Computed values

hybrid DFT (HSE06) run on Hg₂SeTe (space group #31), (100)-oriented surface, 9.0 Å film finished: calculated Eg = 1.31 eV
DFT (r2SCAN) run on Cs2BaSn2Te4 (space group C2/m), neutral Te vacancy (7-fold site), 27-atom cell, from the pure elements finished: defect formation enthalpy ΔHf = 2.31 eV
DFT-PBEsol run on MoRu₄Co (space group #187) finished: elastic constant C13 = 178.7 GPa, elastic constant C33 = 575.8 GPa, elastic constant C44 = 155.8 GPa, largest local magnetic moment (spin contribution) = 1.185 μ_B, Poisson's ratio νH in the Hill approximation = 0.280, polycrystalline longitudinal sound velocity = 6.656 km s⁻¹
EV93 run on PdCu₅ (space group #65), (100)-oriented surface, 3.7 Å film finished: calculated Eg = 0.00 eV
SG4 run on Ba₂Ir₃O₈ (space group #12), (110)-oriented surface, 5.6 Å film finished: work function = 3.04 eV
optB88-vdW run on BaCdO₂ (space group #62), (001)-oriented surface, 11.9 Å film (remark: doubtful: it includes the strain energy of another functional's geometry) finished: surface energy σ = 1.19 J/m²
hybrid DFT (HSE06) run on ScGeBiTe₄ (space group #160), two-dimensional crystal, 1 layer finished: calculated Eg = 1.28 eV
DFT-PBEsol run on AgZnGa (space group #107), (100)-oriented surface, 12.1 Å film finished: work function = 4.16 eV